First-principles data

Compound, Space group, System, Functional, Remark, Result
CsHgNaTe₂, "I4̄m2, no. 119", -, DFT-PBEsol, -, volume per atom 34.7 Å3/atom
La2Y2Sn2O, I4/mmm, "neutral O vacancy, 35-atom cell, from the pure elements", DFT (r2SCAN), -, E_form 6.65 eV
S₃Sc₆Se₂(010) surface, "C2/m, no. 12", thickness t = 16.4 Å, DFT (r2SCAN), -, mean nearest-neighbour (NN) spacing 2.572 Å; slab thickness between the outermost nuclei 15.09 Å; shortest interatomic contact 2.505 Å
O3-NaTiS2, R-3m, "(11-20) surface, 3.5 Å film", BEEF-vdW, -, E_vac − EF 3.91 eV
Ca₂Pt₄Sn₃Zn, "P4̄m2, no. 115", -, BEEF-vdW, -, density of states within about 0.4 eV of the Fermi energy 0.513 states/eV per atom
Al₄BaZn₃, "P4/mmm, no. 123", -, rMS-RPBEl, doubtful, density of states within about 0.4 eV of the Fermi energy 0.340 states/eV per atom
Cl₆PdTl₂, "Fm3̄m, no. 225", -, DFT (LDA), doubtful, mh* (harmonic average over directions) 1.769 mₑ
FeCu2Al4, R-3m, "(0001) surface, 19.7 Å film", DFT (r2SCAN), doubtful, E_vac − EF 4.51 eV